Calculated properties

Task: estimate the PBEsol result for Re2Ta9Si16 (space group P1) (close pair).
Answer: density of states within about 0.4 eV of the Fermi level 0.345 states/eV per atom and interaction energy of the pair (negative for attraction) -1.257 eV